We ran DFT (LDA) on the (100) surface plane of rutile HfO2 in P42/mnm (d_slab = 4.8 Å) (remark: doubtful: it includes the strain energy of another functional's geometry) and found that its E_surf is 1.56 J/m2.

When the (11-20) surface plane of BeMgO2 in P3m1 (d_slab = 10.5 Å) is calculated with SevenNet-l3i5 (machine-learned potential), the E_surf is 0.42 J/m2.

When the (001) surface plane of MnP-type IrSi in Pnma (d_slab = 6.3 Å) is calculated with revPBE (remark: doubtful: it includes the strain energy of another functional's geometry), the E_surf is 2.06 J/m2.

When the (0001) surface plane of TiW4 in R-3m (d_slab = 9.2 Å) is calculated with DFT-PBEsol (remark: doubtful: it includes the strain energy of another functional's geometry), the E_surf is 3.51 J/m2.

We ran AM05 on the (110) surface plane of L10 FePd in P4/mmm (d_slab = 3.8 Å) (remark: doubtful: it includes the strain energy of another functional's geometry) and found that its E_surf is 2.17 J/m2.

We ran PET-MAD-S 1.6 (machine-learned potential) on the (11-20) surface plane of C2SiTa in R3m (d_slab = 8.0 Å) and found that its E_surf is 2.24 J/m2.

When the (11-20) surface plane of AuCuLi4Sb2 in R3m (d_slab = 4.5 Å) is calculated with PET-MAD-S 1.6 (machine-learned potential), the E_surf is 0.50 J/m2.

We ran EAM (force field) on the (0001) surface plane of hcp Cu (d_slab = 6.2 Å) and found that its E_surf is 1.51 J/m2. In the lab, Cu (fcc, Fm-3m) shows a mean surface energy of 1.75 J/m².

When the (11-20) surface plane of AgSbTe2 in R-3m (d_slab = 4.3 Å) is calculated with DFT-PBE (remark: doubtful: it includes the strain energy of another functional's geometry), the E_surf is 0.21 J/m2.

When the (010) surface of CaHgF4 in Cmmm (11.1 Å film) is calculated with DFT-PBEsol, the E_surf is 0.42 J/m2.

When the (110) surface of half-Heusler TaFeSb in F-43m (14.7 Å film) is calculated with WC (remark: doubtful: it includes the strain energy of another functional's geometry), the E_surf is 2.41 J/m2.

When the (10-11) surface of trigonal Te in P3121 (9.6 Å film) is calculated with DFT-PBEsol, the E_surf is 0.24 J/m2.

When the (10-10) surface of NiFe in R-3m (5.7 Å film) is calculated with EAM (force field), the E_surf is 1.83 J/m2.

We ran rigid-ion Morse (force field) on the (100) surface of Sr2TiSnO6 in I4/m (8.3 Å film) (remark: doubtful) and found that its E_surf is 1.65 J/m2.

When the (110) surface of NiSi2 in Fm-3m (7.7 Å film) is calculated with DFT (LDA) (remark: doubtful: it includes the strain energy of another functional's geometry), the E_surf is 1.52 J/m2.

We ran DFT-PBE on the (11-20) surface plane of CrMnTe2 in P-3m1 (d_slab = 8.4 Å) and found that its E_surf is 0.49 J/m2.

We ran SCAN on the (111) surface plane of vacancy-ordered double perovskite Cl6PdRb2 in Fm-3m (d_slab = 22.7 Å) (remark: doubtful: it includes the strain energy of another functional's geometry) and found that its E_surf is 0.11 J/m2.

We ran DFT-PBEsol on the (110) surface plane of ZB AsGa (d_slab = 16.1 Å) and found that its E_surf is 0.69 J/m2. When it is measured, the surface energy is 0.73 J/m² (single crystal, (110) face, indentation bend fracture).

We ran SevenNet-l3i5 (machine-learned potential) on the (001) surface plane of CuO4Sr2 in I4/mmm (d_slab = 18.3 Å) and found that its E_surf is 0.45 J/m2.

When the (11-20) surface plane of AsHgK in P63/mmc (d_slab = 9.0 Å) is calculated with DFT-PBEsol, the E_surf is 0.38 J/m2.

We ran MACE-MPA-0 (machine-learned potential) on the (111) surface plane of L12 Fe3Pt in Pm-3m (d_slab = 6.5 Å) and found that its E_surf is 1.78 J/m2.

When the (010) surface plane of CHfN2Ti2 in Imm2 (d_slab = 4.3 Å) is calculated with DFT-PBEsol, the E_surf is 1.77 J/m2.

We ran SevenNet-l3i5+D3(BJ) (machine-learned potential) on the (001) surface plane of rocksalt MgO (d_slab = 6.2 Å) and found that its E_surf is 1.32 J/m2. Experiment gives it a surface energy of 1.15 J/m² ((001) face, extrapolated to 0 K).

When the (110) surface plane of CoFeSiV in F-43m (d_slab = 8.0 Å) is calculated with SevenNet-0 (machine-learned potential), the E_surf is 1.64 J/m2.

When the (10-10) surface plane of BiMn in P63/mmc (d_slab = 11.0 Å) is calculated with DFT-r2SCAN (remark: doubtful: it includes the strain energy of another functional's geometry), the E_surf is 0.63 J/m2.

We ran RPBE on the (110) surface of Ta in Im-3m (11.6 Å film) (remark: doubtful: it includes the strain energy of another functional's geometry) and found that its E_surf is 2.30 J/m2. Experimentally, Ta (bcc, Im-3m) has a mean surface energy of 2.8 J/m².

When the (11-20) surface of CdHgZn2S4 in P3m1 (3.9 Å film) is calculated with DFT-PBEsol, the E_surf is 0.29 J/m2.

When the (111) surface plane of Al3Ni in Pm-3m (d_slab = 13.3 Å) is calculated with DFT-PBEsol (remark: doubtful: it includes the strain energy of another functional's geometry), the E_surf is 0.77 J/m2.

When the (010) surface plane of CN2Ta3 in Amm2 (d_slab = 18.5 Å) is calculated with DFT-PBEsol (remark: doubtful: it includes the strain energy of another functional's geometry), the E_surf is 3.38 J/m2.

When the (11-20) surface plane of AlInN2 in R3m (d_slab = 10.0 Å) is calculated with DFT-PBE, the E_surf is 1.32 J/m2.

When the (010) surface plane of AlAs2K2Na in Ibam (d_slab = 7.6 Å) is calculated with DFT-PBE, the E_surf is 0.16 J/m2.

When the (110) surface plane of stishovite (O2Si) (d_slab = 5.9 Å) is calculated with PET-MAD-S 1.6 (machine-learned potential), the E_surf is 1.07 J/m2. In the lab, O2Si (amorphous, fused silica) shows a mean surface energy of 0.3 J/m² (approximate, solid-vapour).